Calculated properties

FrNaLiP (space group Pmn21) was studied in DFT (PBEsol), where its average distance between Li and its 6 nearest neighbours equals 2.769 angstrom.